First-principles data

Within r2SCAN, orthorhombic Y<sub>3</sub>Pd<sub>3</sub>Ga<sub>8</sub> (Immm) is found to have a magnetic moment of 0.0 μB/atom.